[r2SCAN meta-GGA] TiAlBrCl5 (P1): magnetic moment = 0.12 μB per atom
[DFT (PBEsol)] epsilon-FeSi (P2_13, no. 198), (0 0 1) surface, 6.6-Å-thick slab (remark: doubtful): surface energy = 2.58 J/m²